Computed values

When Ti3Se4 (P63/m) is calculated with GGA-PBE, the electronic density of states near the Fermi level (within about 0.4 eV) is 0.625 states/eV per atom.